Calculated properties

beta-indium(II) selenide (P6_3/mmc), substitutional Al on the Se site (AlSe), sublattice concentration 1/16 by HSE06+D3(BJ) (remark: doubtful) -> total spin moment per cell 1 μ_B, highest spin magnetic moment among all atomic sites 0.099 μ_B
InGa$_5$P$_3$As$_3$ (P3m1), Er incorporated on the In sublattice, 1 in 4 by DFT-r2SCAN -> substitution energy -1.5 eV